We ran HSE06 on a neutral phosphorus vacancy defect (next to 1 Al and 3 Ga) in Ga5AlN4P2 (P3, trigonal) (36 atoms per supercell, pure elements as reference) (remark: doubtful: it includes the strain energy of another functional's geometry) and found that its formation energy is 2.84 eV.

When a neutral Ir vacancy in IrIn5 (I4/mcm) (24-atom cell, Ir-rich) is calculated with MACE-MPA-0 (machine-learned potential), the formation energy is 1.05 eV.

We ran r²SCAN on a neutral palladium-on-silver antisite defect in PdAg2F6 (P-31m, trigonal) (27 atoms per supercell, pure elements as reference) and found that its formation energy is 0.88 eV.

When a neutral oxygen vacancy defect (site 8 of 8) in ScAlNb2O8 (Cm, monoclinic) (36 atoms per supercell, pure elements as reference) is calculated with PBEsol, the formation energy is 5.92 eV.

We ran LDA on a neutral calcium vacancy defect in CaYAgCu (F-43m, cubic) (32 atoms per supercell, pure elements as reference) (remark: doubtful: it includes the strain energy of another functional's geometry) and found that its formation energy is 2.94 eV.

When a neutral antimony-on-indium antisite defect (next to 1 As and 3 Sb) in In4P2AsSb (P3m1, trigonal) (32 atoms per supercell, pure elements as reference) is calculated with r²SCAN, the formation energy is 1.60 eV.

We ran PBEsol on a neutral tantalum vacancy defect in TaFe4Zn (F-43m, cubic) (24 atoms per supercell, pure elements as reference) and found that its formation energy is 4.41 eV.

When a neutral hafnium-on-titanium antisite defect in Hf2TiC3 (P-3m1, trigonal) (48 atoms per supercell, pure elements as reference) is calculated with r2SCAN+rVV10, the formation energy is -0.26 eV.

We ran r²SCAN on a neutral manganese-on-cobalt antisite defect (site 4 of 5) in Mn2FeCo5B4 (Cm, monoclinic) (36 atoms per supercell, pure elements as reference) (remark: doubtful) and found that its formation energy is 0.37 eV.

When a neutral Pt vacancy (4-fold site) in Sr2Pt3PdAl4 (P-4m2) (30-atom cell, from the pure elements) is calculated with MACE-MPA-0 (machine-learned potential), the formation energy is 2.48 eV.

When a neutral interstitial nitrogen atom in Au5Ag (P4/mmm, tetragonal) (supercell of 24 atoms, under silver-rich conditions) is calculated with r²SCAN, the formation energy is 4.01 eV.

We ran PET-MAD-S 1.6 (machine-learned potential) on a neutral lanthanum-on-indium antisite defect in La3Rh2AgIn3 (P31m, trigonal) (27 atoms per supercell, pure elements as reference) and found that its formation energy is 1.03 eV.